Calculated properties

AM05 run on CdAgPO4 in I-4 finished: mean clamped-ion dielectric constant = 3.161, static refractive index n(0) averaged over directions = 1.778, double refraction (n_e − n_o) = -0.039
DFT (r2SCAN) run on PbLaAgSeTe2 in Cmcm finished: formation energy per atom = -1.0 eV atom⁻¹
DFT (r2SCAN) run on V5Ge in Cmmm finished: V/N = 13 Å³/atom
DD-RSH-CAM run on ordered Cd0.4Hg0.4Zn0.2S in R3m, (0001) in-plane biaxial strain of -1.5% finished: theoretical band gap E_g = 1.4 eV
DFT-PBEsol run on elpasolite-type Cs2AgInF6 finished: V/N = 18 Å³/atom
HSEsol run on In2Ga2NSb3 in P3m1 finished: density of states within about 0.2 eV of the Fermi energy = 0.110 states/eV per atom
DFT (LDA) run on Ta2Nb3VN6 in P-6m2 finished: theoretical band gap E_g = 0.0 eV
MS0 run on TiVCo2Sb2 in P-4m2 finished: V/N = 16 Å³/atom
DFT-PBEsol run on LiZrPtGa in F-43m finished: bulk modulus B_0 = 143 GPa
DFT (r2SCAN) run on ordered CdTe0.25Se0.75 in P-43m finished: highest Γ-point phonon frequency of the simulation cell = 174.5 1/cm, energy of mixing ΔE_mix (reference states: CdTe and CdSe, both in space group F-43m) = 11.37 meV per atom
rSCAN run on RbK5P2 in P3m1, -1.5% biaxial strain in the (0001) plane finished: theoretical band gap E_g = 0.4 eV
DFT (r2SCAN) run on ordered Ga0.5Al0.5Sb in Pmn2_1 finished: V/N = 29 Å³/atom
DFT (LDA) run on Sn7C in P-43m finished: V/N = 28 Å³/atom
BEEF-vdW run on Hg3STeSe in Cc finished: G_H = 11.41 GPa, Hill Young's modulus E_H = 30.96 GPa, highest Γ-point phonon frequency of the simulation cell = 217.5 1/cm, Poisson's ratio from the Hill-averaged bulk and shear moduli = 0.356, polycrystalline longitudinal sound velocity = 2.671 km/s, aggregate shear-wave velocity V_S = 1.262 km/s
PBEsol+D3(BJ) run on NaLaS2 in R-3m finished: theoretical band gap E_g = 2.2 eV
DFT-PBEsol run on TiRhCuGa in F-43m, +2.4% (111) biaxial strain, out-of-plane dimension fixed (remark: without LO-TO splitting) finished: ω_max(Γ) = 223 1/cm
RPA@r2SCAN run on TaRuCoCu in F-43m finished: formation energy per atom = 0.0 eV atom⁻¹
hybrid DFT (HSE06) run on Mo7Ir in I4/mmm finished: density of states within about 0.2 eV of the Fermi energy = 0.808 states/eV per atom
DFT-PBEsol run on ordered Cs0.5Rb0.5AuTeSe2 in C2 finished: formation energy per atom = -0.4 eV atom⁻¹
DFT (LDA) run on ordered Hf0.75Zr0.25Se1.5Te0.5 in P2/m finished: density of states within about 0.4 eV of the Fermi energy = 0.196 states/eV per atom
r2SCAN+D3(BJ) run on Zn6HfO8 in Fm-3m finished: hole effective mass (harmonic mean over directions) = 0.862 m₀
DFT (r2SCAN) run on Rb2Na4Ag2S3O in Pm finished: static relative permittivity = 9
EAM (force field) run on AuAl in P2_13 (remark: without LO-TO splitting) finished: ω_max(Γ) = 251 1/cm
hybrid DFT (HSE06) run on ordered Sn0.25Si0.75 in Imm2, ε_[001] = -0.8%, uniaxial finished: largest Si–ligand distance in the first coordination shell = 2.551 angstrom, strain averaged over the two transverse directions = 0.161 %